Calculated properties

TiV₂O₄ [P-1] | r2SCAN+U | formation energy -2.63 eV/atom
Sc₂CuGa₃ [Pmm2] | DFT (r2SCAN) | formation energy -0.60 eV/atom
C40 HfSn₂ | r2SCAN+rVV10 | formation energy -0.33 eV/atom
Ti₄ZnN₂ [P6₃/mmc] | DFT (r2SCAN) | formation energy -1.26 eV/atom
Cu₂BeSiTe₄ [I-42m] | r2SCAN+rVV10 | formation energy -0.17 eV/atom
Mg₂Ru₃O₈ [C2/m] | r2SCAN+U | formation energy -1.59 eV/atom
Fe2TeO6 [P42/mnm] | DFT (r2SCAN) | formation energy -1.43 eV/atom
spinel cobalt manganite | DFT (r2SCAN) | formation energy -1.85 eV/atom
Li4CaGa [Imma] | DFT (r2SCAN) | formation energy -0.15 eV/atom
ZnGa₂GeN₄ [Pmn2₁] | DFT (r2SCAN) | formation energy -0.50 eV/atom
Ba4Ir3O10 [Cmce] | DFT (r2SCAN) | formation energy -1.97 eV/atom
SrCu₄As₂ [R-3m] | rev-vdW-DF2 | formation energy -0.36 eV/atom